ZnBeGe2N4 (110) surface in I-4; r2SCAN+rVV10 (remark: from the mean of two faces 0.6 eV apart); E_vac − E_CBM (semilocal DFT) 3.44 eV; ionisation energy I at the semilocal level 6.34 eV